Simulation summary

When MoP (space group P-6m2) (+0.8% uniaxial strain along [1-100]) is calculated with PET-MAD-S 1.6 (machine-learned potential), the lowest optical-branch frequency at the BZ center (negative for an imaginary mode) is 340.1 cm^-1. When monoclinic CuSTeY (space group Cm, monoclinic) is calculated with WC (remark: doubtful: it includes the strain energy of another functional's geometry), the mixing energy relative to YCuS2 and YCuTe2 in the P3m1 structure is 35.43 meV atom⁻¹.